Calculated properties

[transition-state theory on RPBE with PBEsol's prefactor] single Ru adatom on Ru(0001) with 25% of the surface-layer atoms replaced by Pb (remark: not checked against measurements; the adatom is metastable, as it's lower once it enters or rearranges the surface; the added element's arrangement is assumed): rate per path of hopping in the easiest direction (25 °C) = 2.4e-07 s⁻¹, rate per path of hopping in the easiest direction (100 °C) = 0.0017 s⁻¹, rate per path of hopping in the easiest direction (250 °C) = 45 s⁻¹, rate per path of hopping in the easiest direction (400 °C) = 12000 s⁻¹
[transition-state theory on r²SCAN+rVV10] a single Cu adatom on Cu(111) with Sn in a quarter of its top layer (remark: not checked against measurements; the added element's arrangement is assumed): rate per path of hopping in the easiest direction (25 °C) = 370000 s⁻¹, rate per path of hopping in the easiest direction (100 °C) = 8.9e+06 s⁻¹, rate per path of hopping in the easiest direction (250 °C) = 3.3e+08 s⁻¹, rate per path of hopping in the easiest direction (400 °C) = 2.5e+09 s⁻¹